Calculated properties

Calculations on a lanthanum substitutional on hafnium paired with a titanium substitutional on hafnium in HZO in Pc (polar orthorhombic phase, Hf and Zr in alternate (001) planes, charge 0, spin 1/2, about C1 symmetry, nucleus: Ti with 7 O at 1.86 to 2.40 Å, part of the defect, 2.16 Å from the atom with the most spin) with PBEsol on HSE06 geometries (remark: transition-metal guests' couplings missed their lab check; a lower, rearranged state exists; the orbital term is left out, and may be large) yield an axial ⁴⁷Ti hyperfine coupling b (A∥ = a + 2b) of 0.04 MHz.

With HSE06, we obtain for a technetium substitutional on titanium in rutile (titanium dioxide) (charge -1, spin 1, about D2h symmetry, nucleus: Ti with 6 O at 1.93 to 1.99 Å, 3.58 Å from the atom with the most spin, mean of 4 alike) (remark: hardly checked against measurements for such a metal; the orbital term is left out, and may be large) an axial ⁴⁷Ti hyperfine coupling b (A∥ = a + 2b) of -0.26 MHz.